First-principles data

Task: estimate the HSE06, with a core hole and no reference result for YNb3O9 (Pmc21).
Answer: average O 1s core-electron binding energy (CEBE) computed with a core hole in HSE06 526.29 eV

Task: estimate the HSE06, with a core hole and no reference result for n = 2 Ruddlesden–Popper Sr3Ti2O7.
Answer: average O 1s core-electron binding energy (CEBE) computed with a core hole in HSE06 526.31 eV